[B3LYP-D4/C-PCM] intermediate in the aqueous oxidation of the Si-Sn bond of SiF3-SnH3 (a cluster model of SiGeSn) by peracetic acid, 3 further explicit waters, etchant at 1 mol/L, multistep oxidation; at this point: adduct: internuclear distance of the scissile Si–Sn bond to the leaving group = 2.610 Å, internuclear separation R(Si–O) of the new bond = 1.798 Å, angle between the newly formed bond and the leaving-group bond = 83 °
[B3LYP-D4/C-PCM] first transition state in the wet etching of SiGeSn by F⁻(aq), modeled as Si-Sn bond breaking in the SiH₃-SnH₃ cluster, 3 further explicit waters, etchant at 1 mol/L, associative path; at this point: Si-F forms: internuclear distance of the scissile Si–Sn bond to the leaving group = 2.630 Å, imaginary frequency magnitude = 121 cm⁻¹, length of the forming Si–F bond = 2.311 Å, ∠(incoming group···central atom–leaving group) = 180 °
[B3LYP-D4/C-PCM] the first transition state in the aqueous oxidation of the Si-Sn bond of SiF3-SnH3 (a cluster model of SiGeSn) by HO2⁻, 3 further explicit waters, etchant at 1 mol/L, multistep oxidation; at this point: Si-O forms and H transfer: internuclear distance of the scissile Si–Sn bond to the leaving group = 2.571 Å, imaginary frequency magnitude = 42 cm⁻¹, length of the forming Si–O bond = 2.947 Å, ∠(incoming group···central atom–leaving group) = 79 °
[B3LYP-D4/C-PCM] first transition state in the aqueous oxidation of the Si-Sn bond of Si(OH)3-SnH3 (a cluster model of SiGeSn) by peracetic acid, 3 further explicit waters, etchant at 1 mol/L, multistep oxidation; at this point: Si-O forms: internuclear distance of the scissile Si–Sn bond to the leaving group = 2.630 Å, imaginary frequency magnitude = 127 cm⁻¹, length of the forming Si–O bond = 2.211 Å, ∠(incoming group···central atom–leaving group) = 176 °
[B3LYP-D4/C-PCM] INT2 structure on the aqueous-phase pathway for Si–Sn scission of SiF₃-SnH₃ (a molecular model of SiGeSn) by the OH⁻ anion, 3 further explicit waters, etchant at 1 mol/L, associative path; at this point: with the bond broken and a new group on the center: internuclear distance of the scissile Si–Sn bond to the leaving group = 4.843 Å, internuclear separation R(Si–O) of the new bond = 1.573 Å, angle between the newly formed bond and the leaving-group bond = 76 °
[B3LYP-D4/C-PCM] transition state 3 of the Si(OH)₃-SnH₃ + HF₂⁻ reaction in water (Si–Sn scission pathway, cluster model of SiGeSn), 3 further explicit waters, etchant at 1 mol/L, associative path; at this point: H transfer: internuclear distance of the scissile Si–Sn bond to the leaving group = 5.426 Å, imaginary frequency magnitude = 944 cm⁻¹
[B3LYP-D4/C-PCM] first saddle point on the reaction path for Si–Sn bond rupture by HF in water-solvated SiH₂(OH)-SnH₃ (cluster model for SiGeSn), 3 further explicit waters, etchant at 1 mol/L, associative path; at this point: Si-F forms and 2 H transfers: internuclear distance of the scissile Si–Sn bond to the leaving group = 2.601 Å, imaginary frequency magnitude = 527 cm⁻¹, length of the forming Si–F bond = 1.932 Å, ∠(incoming group···central atom–leaving group) = 85 °
[B3LYP-D4/C-PCM] second saddle point along the reaction path for Si–Sn bond rupture by HF in water-solvated SiF₃-SnH₃ (cluster model for SiGeSn), 3 further explicit waters, etchant at 1 mol/L, associative path; at this point: Si-Sn breaks: internuclear distance of the scissile Si–Sn bond to the leaving group = 3.463 Å, imaginary frequency magnitude = 72 cm⁻¹
[B3LYP-D4/C-PCM] second intermediate in the aqueous oxidation of the Si-Sn bond of Si(OH)3-SnH3 (a cluster model of SiGeSn) by H2O2, 3 further explicit waters, etchant at 1 mol/L, multistep oxidation; at this point: with the bond broken and a new group on the center: internuclear distance of the scissile Si–Sn bond to the leaving group = 4.479 Å
[B3LYP-D4/C-PCM] fifth intermediate in the aqueous oxidation of the Si-Sn bond of SiF3-SnH3 (a cluster model of SiGeSn) by HO2⁻, 3 further explicit waters, etchant at 1 mol/L, multistep oxidation; at this point: with the bond broken and a new group on the center: internuclear distance of the scissile Si–Sn bond to the leaving group = 4.377 Å
[B3LYP-D4/C-PCM] the first intermediate in the aqueous oxidation of the Si-Sn bond of Si(OH)3-SnH3 (a cluster model of SiGeSn) by peracetic acid, 3 further explicit waters, etchant at 1 mol/L, multistep oxidation; at this point: adduct: internuclear distance of the scissile Si–Sn bond to the leaving group = 2.752 Å
[B3LYP-D4/C-PCM] the first transition state in the aqueous cleavage of the Si-Sn bond of Si(OH)3-SnH3 (a cluster model of SiGeSn) by HF2⁻, 3 further explicit waters, etchant at 1 mol/L, associative path; at this point: Si-F forms: internuclear distance of the scissile Si–Sn bond to the leaving group = 2.573 Å, imaginary frequency magnitude = 104 cm⁻¹, length of the forming Si–F bond = 2.108 Å, ∠(incoming group···central atom–leaving group) = 80 °
[B3LYP-D4/C-PCM] first transition state (TS1) for HF₂⁻ attack on SiH₂(OH)-SnH₃ (a cluster representing SiGeSn) leading to Si–Sn bond rupture in water, 3 further explicit waters, etchant at 1 mol/L, direct path with no adduct; at this point: Si-F forms, Si-Sn breaks and 2 H transfers: internuclear distance of the scissile Si–Sn bond to the leaving group = 2.634 Å, imaginary frequency magnitude = 255 cm⁻¹, length of the forming Si–F bond = 2.340 Å, ∠(incoming group···central atom–leaving group) = 175 °
[B3LYP-D4/C-PCM] second intermediate in the aqueous cleavage of the Si-Sn bond of Si(OH)3-SnH3 (a cluster model of SiGeSn) by water, 3 further explicit waters, in pure water, associative path; at this point: with the bond broken and a new group on the center: internuclear distance of the scissile Si–Sn bond to the leaving group = 4.247 Å
[B3LYP-D4/C-PCM] the first intermediate in the aqueous cleavage of the Si-Sn bond of SiH2(OH)-SnH3 (a cluster model of SiGeSn) by OH⁻, 3 further explicit waters, etchant at 1 mol/L, associative path; at this point: adduct: internuclear distance of the scissile Si–Sn bond to the leaving group = 2.628 Å
[B3LYP-D4/C-PCM] the intermediate in the aqueous oxidation of the Si-Sn bond of SiH3-SnH3 (a cluster model of SiGeSn) by H2O2, 3 further explicit waters, etchant at 1 mol/L, multistep oxidation; at this point: with the bond broken and a new group on the center: internuclear distance of the scissile Si–Sn bond to the leaving group = 6.703 Å, internuclear separation R(Si–O) of the new bond = 1.666 Å, angle between the newly formed bond and the leaving-group bond = 11 °
[B3LYP-D4/C-PCM] the third transition state in the aqueous cleavage of the Si-Sn bond of SiF3-SnH3 (a cluster model of SiGeSn) by HF2⁻, 3 further explicit waters, etchant at 1 mol/L, associative path; at this point: Si-Sn breaks: internuclear distance of the scissile Si–Sn bond to the leaving group = 3.454 Å, imaginary frequency magnitude = 36 cm⁻¹